Computed values

When Al1 Au3 Ca4 [Pmm2] is calculated with r2SCAN, the ε$_{2}$ at 0.5 eV excluding the intraband (Drude) term is 79, the ε$_{2}$ at 0.75 eV excluding the intraband (Drude) term is 45, the ε$_{2}$ at 1 eV excluding the intraband (Drude) term is 27, the ε$_{2}$ at 1.25 eV excluding the intraband (Drude) term is 16, the ε$_{2}$ at 1.5 eV excluding the intraband (Drude) term is 12 and the ε$_{2}$ at 2 eV excluding the intraband (Drude) term is 7.7. When NiRuPt6 [C2/m] is calculated with r2SCAN, the mean atoms-in-molecules (AIM) charge on Ni is 0.53 e, the mean atoms-in-molecules (AIM) charge on Ru is 0.57 e and the mean atoms-in-molecules (AIM) charge on Pt is -0.18 e. We ran r2SCAN+rVV10 on C$_{6}$H$_{4}$N$_{4}$O$_{3}$Zn [P2$_{1}$/c] and found that its electric field gradient (EFG) V$_{zz}$ at zinc nuclei is 1.84 ×10²¹ V/m², its η$_{Q}$(Zn) is 0.38, its magnitude of e²qQ/h at the Zn site is 5.42 MHz and its highest Zn NQR frequency is 1.58 MHz. We ran r2SCAN+rVV10 on TlAcMnSe3 [P21/m] and found that its distance to the convex hull is 75 meV per atom, its atomization energy per atom is 4.31 eV atom⁻¹, its density ρ is 6.24 g/cm3 and its formation enthalpy with spin-orbit coupling is -1.326 eV atom⁻¹. We ran r2SCAN on F6 Hg1 Li1 Pd1 [P4$_{2}$nm] and found that its average volume per atom is 13 Å³ per atom. We ran r2SCAN on Fe3 Ni5 [Cmmm] and found that its bulk modulus B$_{0}$ is 202 GPa. When Cu3 La3 Zn8 [Immm] is calculated with r2SCAN, the bulk modulus B$_{0}$ is 75 GPa. When Pd6Cu2Si [P42/mnm] is calculated with r2SCAN, the mean atoms-in-molecules (AIM) charge on Pd is -0.27 e, the mean atoms-in-molecules (AIM) charge on Cu is 0.29 e and the mean atoms-in-molecules (AIM) charge on Si is 1.03 e. When Ba1 Np1 O5 Zn1 [C2/c] is calculated with r2SCAN, the distance to the convex hull is 69 meV per atom, the atomization energy per atom is 5.56 eV atom⁻¹, the density ρ is 6.68 g/cm3 and the formation enthalpy with spin-orbit coupling is -2.840 eV atom⁻¹. When Ir1 Nb1 V2 [Ama2] is calculated with r2SCAN, the ε$_{2}$ at 3 eV excluding the intraband (Drude) term is 17 and the ε$_{2}$ at 5 eV excluding the intraband (Drude) term is 13. We ran r2SCAN+rVV10 shifted to the HSE06 gap on I6 In2 Na1 Pm1 [R3] and found that its refractive index in the long-wavelength limit is 2.17, its electronic contribution to the dielectric constant is 4.71, its refractive index at 589 nm is 2.31, its long-wavelength Δn is 0.059, its double refraction for 589 nm light is 0.084 and its Abbe no. is 10. We ran r2SCAN on Ga2 O16 P5 Rb1 [Pc] and found that its E(VB) − E(VB−1) is 0.00 eV. We ran r2SCAN on Li2 Pb1 S4 Si1 [I$\bar{4}$2m] and found that its distance to the convex hull is 0.0 meV per atom, its atomization energy per atom is 3.90 eV atom⁻¹, its density ρ is 3.84 g/cm3 and its formation enthalpy with spin-orbit coupling is -1.058 eV atom⁻¹. We ran r2SCAN on Mn3FeP4 [Pm] and found that its nearest-neighbour Mn–P distance is 2.23 Å and its nearest-neighbour Fe–P distance is 2.24 Å. When Sc4 Se9 Y2 [P$\bar{3}$c1] is calculated with r2SCAN+rVV10, the mean atoms-in-molecules (AIM) charge on Y is 1.97 e, the mean atoms-in-molecules (AIM) charge on Sc is 1.82 e and the mean atoms-in-molecules (AIM) charge on Se is -1.25 e. When Nb2 Rh9 Ti1 [P4/mmm] is calculated with r2SCAN, the ε$_{2}$ at 3 eV excluding the intraband (Drude) term is 39 and the ε$_{2}$ at 5 eV excluding the intraband (Drude) term is 8.3. We ran r2SCAN on La2Rh4GaP3 [P-4m2] and found that its mean atoms-in-molecules (AIM) charge on La is 1.58 e, its mean atoms-in-molecules (AIM) charge on Rh is -0.51 e, its mean atoms-in-molecules (AIM) charge on Ga is 0.39 e and its mean atoms-in-molecules (AIM) charge on P is -0.51 e. We ran r2SCAN+rVV10 on C17H15BrOS [P21] and found that its m$_{h}$* (16° from a) is 5.5 m0, its m$_{h}$* (16° from c*) is 9.7 m0 and its hole effective mass along the b axis is 16 m0. We ran r2SCAN on Cd1 In1 Mg6 [P$\bar{6}$m2] and found that its ΔE$_{f}$ is -0.1 eV atom⁻¹. When Nb3Fe8Ir [P3m1] is calculated with r2SCAN, the site-resolved magnetic moment (Ir) is 0.56 μ_B. When Cu1 O6 Pt2 Rh1 [Cmmm] is calculated with r2SCAN, the calculated fundamental gap including spin–orbit effects is 0.00 eV. We ran r2SCAN+rVV10 on C$_{14}$H$_{8}$Cl$_{2}$N$_{4}$ [P2$_{1}$/c] and found that its electron mass parallel to the a-axis is 4.7 m0. We ran GW (G0W0 from r2SCAN) on Be2 F8 K2 Pb1 [R$\bar{3}$m] and found that its calculated E$_{g}$ (direct) is 9.54 eV, its renormalisation factor Z at the valence-band maximum is 0.83, its quasiparticle renormalization factor Z at the CBM is 0.87, its calculated fundamental gap including spin–orbit effects is 8.75 eV and its calculated smallest direct gap including spin–orbit coupling (SOC) is 8.85 eV. When Ac1 O6 Pd1 Ru1 [P$\bar{3}$1c] is calculated with r2SCAN, the mean atoms-in-molecules (AIM) charge on Pd is 1.52 e, the mean atoms-in-molecules (AIM) charge on Ac is 2.42 e, the mean atoms-in-molecules (AIM) charge on Ru is 2.13 e and the mean atoms-in-molecules (AIM) charge on O is -1.01 e. We ran r2SCAN+rVV10 on LuNb6Cl18 [R-3] and found that its hydrostatic pressure coefficient of the energy gap is -13.6 meV/GPa, its calculated band gap volume deformation potential is 0.31 eV, its calculated dE_g^dir/d ln V is 0.05 eV and its bulk modulus is 23.0 GPa. When Mo1 Pt3 Rh4 [I4/mmm] is calculated with r2SCAN, the ε$_{2}$ at 3 eV excluding the intraband (Drude) term is 21 and the ε$_{2}$ at 5 eV excluding the intraband (Drude) term is 4.9. We ran r2SCAN on Ga1 Mg1 Zr1 [I4/mmm] and found that its mean atoms-in-molecules (AIM) charge on Zr is 1.24 e and its mean atoms-in-molecules (AIM) charge on Ga is -2.43 e. We ran HSE06 on RhPuF6 [R-3] and found that its calculated E$_{g}$ (direct) is 2.54 eV. When As2 Cu1 La6 [P$\bar{6}$2m] is calculated with r2SCAN+rVV10, the average volume per atom is 28 Å³ per atom. When Ni4CuGe [C2/m] is calculated with r2SCAN, the mean atoms-in-molecules (AIM) charge on Ni is -0.05 e, the mean atoms-in-molecules (AIM) charge on Cu is 0.04 e and the mean atoms-in-molecules (AIM) charge on Ge is 0.17 e. When As1 F3 I1 Rb1 [P$\bar{1}$] is calculated with r2SCAN, the distance to the convex hull is 0.0 meV per atom, the atomization energy per atom is 3.38 eV atom⁻¹, the density ρ is 3.85 g/cm3 and the formation enthalpy with spin-orbit coupling is -2.125 eV atom⁻¹. We ran r2SCAN on GdCuSnSe2S [Cmcm] and found that its electric field gradient (EFG) V$_{zz}$ at sulfur nuclei is -6.27 ×10²¹ V/m², its η$_{Q}$(S) is 0.67, its magnitude of e²qQ/h at the S site is 10.5 MHz and its highest S NQR frequency is 5.65 MHz.